Computed values

At the LDA level, BiSbSSe2 [P3m1] shows a volume of 26.1 Å³/atom.
At the HSE12 level, CaZrPd2 [P4/mmm] shows a theoretical band gap of 0.00 eV.